First-principles data

At the DFT-LDA level, the (100) NiMgSi surface [No. 129] (d_slab = 3.8 Å) shows a N(E) within ~0.2 eV of EF of 0.636 states/eV per atom. At the r2SCAN+D3(BJ) level, the (110) surface of CaZr4Zn5 [P4/mmm] (9.5 Å film) shows a N(E) within ~0.2 eV of EF of 0.746 states/eV per atom. According to HSE06 hybrid DFT, Al2Co3Mg [No. 123] has a N(E) within ~0.2 eV of EF of 0.221 states/eV per atom. According to SOGGA, TiMnAl2 [P4/mmm] has a N(E) within ~0.2 eV of EF of 0.724 states/eV per atom, a mean carrier speed at the Fermi energy of 3.082 10⁵ m/s, a spin polarization near the Fermi level of -13.06 % and a largest local magnetic moment (spin contribution) of 2.560 μB. At the DFT-LDA level, BiCuBaAs [No. 129] shows a N(E) within ~0.2 eV of EF of 0.542 states/eV per atom. According to vdW-DF, the (100) CuPtW surface [No. 129] (d_slab = 5.5 Å) has a N(E) within ~0.2 eV of EF of 0.613 states/eV per atom. According to DFT (PBEsol), the (100) Zn2Rh2Mg surface [No. 127] (d_slab = 10.3 Å) has a N(E) within ~0.2 eV of EF of 0.473 states/eV per atom. At the DFT-LDA level, a sheet of Nb7S12 [C2/m] (2 layers) shows a N(E) within ~0.2 eV of EF of 0.561 states/eV per atom. According to HISS, the (110) surface of IrNi3B2 [C2/m] (10.1 Å film) has a N(E) within ~0.2 eV of EF of 0.321 states/eV per atom. According to DFT (PBEsol), AuInSb2 [No. 156] has a N(E) within ~0.2 eV of EF of 0.533 states/eV per atom and a mean carrier speed at the Fermi energy of 6.498 10⁵ m/s. According to HSE06 hybrid DFT, the (001) B1 PuSb surface (d_slab = 12.3 Å) has a N(E) within ~0.2 eV of EF of 0.119 states/eV per atom, a spin polarization near the Fermi level of 72.35 % and a largest local magnetic moment (spin contribution) of 4.882 μB. According to r2SCAN meta-GGA, the (110) surface of Heusler NbNi2Ga [Fm-3m] (8.4 Å film) has a N(E) within ~0.2 eV of EF of 0.715 states/eV per atom.